First-principles data

perovskite CdVO3 (Pnma) by LDA (remark: doubtful) → volume 10.2 Å³ per atom